| Compound | Symmetry | Method | Density [g/cm³] | Energy above competing phases [meV/atom] | Cohesive energy [eV/atom] | States at Fermi level [per eV per atom] |
|---|---|---|---|---|---|---|
| Ag1 Hg1 Pd4 Y1 | Cmmm, no. 65 | r2SCAN | 11.28 | 20 | 3.96 | 0.29 |